First-principles data

* Σ9 (114)[1-10] symmetric tilt grain boundary in diamond-cubic Si: DFT (r2SCAN) (remark: from thin grains and few k-points, so it can be tenths of an eV off; a lower structure may exist; may depend on the cell's size) highest occupied eigenvalue relative to the bulk VBM -0.22 eV, lowest empty level relative to the bulk CBM 0.17 eV
* the (201)[010] symmetric tilt grain boundary in rutile SnO2: DFT (PBEsol) (remark: from thin grains and few k-points, so it can be tenths of an eV off; the two grains' band edges are offset, which narrows the gap; may depend on the cell's size) highest occupied eigenvalue relative to the bulk VBM -0.05 eV, lowest empty level relative to the bulk CBM -0.10 eV
* Σ5 (001) twist grain boundary in diamond-cubic C: DFT (r2SCAN) (remark: from thin grains and few k-points, so it can be tenths of an eV off) highest occupied eigenvalue relative to the bulk VBM -0.40 eV, lowest empty level relative to the bulk CBM -0.58 eV
* the Σ37 (610)[001] symmetric tilt grain boundary in rock-salt MgO: DFT (r2SCAN) (remark: from thin grains and few k-points, so it can be tenths of an eV off) highest occupied eigenvalue relative to the bulk VBM 0.05 eV, lowest empty level relative to the bulk CBM -1.54 eV
* (-212) twin grain boundary in monoclinic HfO$_2$: DFT (PBEsol) (remark: from thin grains and few k-points, so it can be tenths of an eV off; the two grains' band edges are offset, which narrows the gap; may depend on the cell's size) highest occupied eigenvalue relative to the bulk VBM 0.05 eV, lowest empty level relative to the bulk CBM 0.12 eV
* Σ11 (332)[1-10] symmetric tilt grain boundary in diamond-cubic Ge: DFT (r2SCAN) (remark: from thin grains and few k-points, so it can be tenths of an eV off; may depend on the cell's size) highest occupied eigenvalue relative to the bulk VBM -0.09 eV, lowest empty level relative to the bulk CBM -0.20 eV